DFT results

Task: estimate the r2SCAN result for the tetragonal intermetallic V3CoNi2(110) surface (P4/mmm, tetragonal) (t_film = 8.9 Å).
Answer: average nearest-neighbor distance 2.435 Å, film thickness t from the outermost nuclear positions 7.115 Å and minimum nearest-neighbour distance 2.370 Å

Task: estimate the r2SCAN result for the hcp Ca(0001) surface (t_film = 19.2 Å).
Answer: average nearest-neighbor distance 3.915 Å, film thickness t from the outermost nuclear positions 16.15 Å and minimum nearest-neighbour distance 3.906 Å

Task: estimate the HSE06+D3 result for a sheet of alpha-ZrI2 (P2_1/m, monoclinic) (4L).
Answer: average nearest-neighbor distance 2.914 Å, out-of-plane distance between the outermost atoms 27.06 Å and mean interlayer spacing ⟨d⟩ 7.564 Å

Task: estimate the r2SCAN result for the (10-11) surface of AgCu2Sn4 (R-3m) (7.4 Å film).
Answer: average nearest-neighbor distance 2.651 Å, film thickness t from the outermost nuclear positions 5.783 Å and minimum nearest-neighbour distance 2.587 Å